Calculated properties

According to DFT (r2SCAN), ErFe4B (space group P6/mmm) has a states at the Fermi level of 0.37 per eV per atom.

At the r²SCAN+rVV10 level, 119Sn Mössbauer spectroscopy of CaMg2SnCl8 (space group P2/m) shows an isomer shift against CaSnO3 or SnO2 (Sn) of 4.43 mm/s, a quadrupole splitting (Sn) of -0.13 mm/s, a field gradient Vzz (Sn) of 1.54 ×10²¹ V/m² and a field gradient's asymmetry (Sn) of 0.15.

According to DFT (r2SCAN), Cs3PtO4 (space group I4/mmm) has a volume of 23.0 Å³/atom.

At the r²SCAN+rVV10 level, ZrTi4Te8 (space group R-3m) (remark: metallic, and in good metals electrons carry most of the heat) shows a bulk over shear modulus of 1.47, a longitudinal sound speed of 3.88 km/s, a transverse sound speed of 2.32 km/s, a mean sound speed of 2.57 km/s, a Debye temperature of 254 K and a minimum lattice thermal conductivity of 0.53 W/(m K).

At the DFT (r2SCAN) level, ScRhCuGa (space group F-43m) shows a colour CIELAB (L*) of 70, a colour CIELAB (a*) of 8, a colour CIELAB (b*) of 1 and a colour CIELAB (C*) of 9.

According to r²SCAN+U, MgV6O15 (space group P1) has a field gradient Vzz (Mg) of -1.33 ×10²¹ V/m², a field gradient's asymmetry (Mg) of 0.83, a quadrupole coupling size (Mg) of 6.41 MHz and a highest NQR line (Mg) of 1.74 MHz.

According to DFT (r2SCAN), AgPS (space group Pnma) has a mean Bader basin volume (Ag) of 21.4 Å³, a mean Bader basin volume (P) of 17.3 Å³ and a mean Bader basin volume (S) of 23.6 Å³.

According to r²SCAN+rVV10, hafnium disulfide (space group P6_3/mmc) has an energy above hull of 26 meV/atom, a cohesive energy of 6.06 eV/atom, a density of 5.47 g/cm³ and a formation energy with spin-orbit coupling of -1.778 eV/atom. In the lab, HfS2 (hexagonal, P-3m1) shows a density of 6.03 g/cm³ (theoretical density).